Y₅Ga₃Ge (Cm) by optB88-vdW (remark: doubtful: it includes the strain energy of another functional's geometry) → ΔH_mix relative to Y₅Ga₄ (C2/m) and Y₅Ge₄ (C2/m) -5.308 meV/atom